Computed values

Q: What does DD-PBE0 on HSE06 geometries give for a mercury dopant on a magnesium site (Hg$_{Mg}$) in periclase (MgO) (charge +2, spin 1, about Oh symmetry, nucleus: Hg with 6 O at 2.15 to 2.16 Å, part of the defect and with the most spin) (remark: the isotropic part lacks core polarization)?
A: The isotropic ¹⁹⁹Hg hyperfine coupling a is -1944 MHz and the axial ¹⁹⁹Hg hyperfine coupling b (A∥ = a + 2b) is 0.00 MHz.

Task: estimate the PBEsol on HSE06 geometries result for a mercury dopant on a silicon site (Hg$_{Si}$) in zinc blende SiGe (an ordered alloy, charge -1, spin 1/2, about Cs symmetry, nucleus: Hg with 4 Ge at 2.50 to 2.63 Å, part of the defect, 2.63 Å from the atom with the most spin) (remark: sensitive to the k-mesh; the isotropic part lacks core polarization).
Answer: isotropic ¹⁹⁹Hg hyperfine coupling a -70.9 MHz and axial ¹⁹⁹Hg hyperfine coupling b (A∥ = a + 2b) 98.7 MHz